Calculated properties

| Compound | Symmetry | System | Theory | Result |
|---|---|---|---|---|
| Y<sub>2</sub>VPO<sub>8</sub> | I-4m2 | -2% biaxial strain in the (001) plane | DFT (PBEsol) | energy relative to the unstrained cell 8.779 meV/atom; mean in-plane stress, positive in tension -5.495 GPa |
| AsSb3 | Cm | +0.5% biaxial strain in the (100) plane | DFT-LDA | energy relative to the unstrained cell 0.357 meV/atom; mean in-plane stress, positive in tension 0.337 GPa |
| ZrTiSi<sub>2</sub> | P2<sub>1</sub>/m | +1.6% biaxial strain in the (001) plane | MACE-MPA-0 (machine-learned potential) | energy relative to the unstrained cell 6.728 meV/atom; mean in-plane stress, positive in tension 4.049 GPa |
| Al<sub>2</sub>SeS | - | ultrathin sheet, +3% biaxial strain in its plane | DFT (PBEsol) | energy relative to the unstrained cell 15.17 meV/atom; mean in-plane stress, positive in tension 2.675 N/m |
| CuMnSb | I-4m2 | -4.5% uniaxial strain along [100] | PET-OMat-S (machine-learned potential) | energy relative to the unstrained cell 8.924 meV/atom; uniaxial stress, positive in tension -3.214 GPa |
| GeSi<sub>2</sub>O<sub>6</sub> | C2 | -1% biaxial strain in the (001) plane | rigid-ion Morse (force field) | energy relative to the unstrained cell 0.658 meV/atom; mean in-plane stress, positive in tension -0.773 GPa |
| K<sub>2</sub>SnGeCl<sub>6</sub> | Pm | +1.5% biaxial strain in the (100) plane, other dimensions held | DFT (PBEsol) | energy relative to the unstrained cell 0.553 meV/atom; mean in-plane stress, positive in tension 0.319 GPa |
| ScAlN<sub>2</sub> | P4/mmm | +2% biaxial strain in the (001) plane, other dimensions held | PET-MAD-S 1.6 (machine-learned potential) | energy relative to the unstrained cell 12.26 meV/atom; mean in-plane stress, positive in tension 9.311 GPa |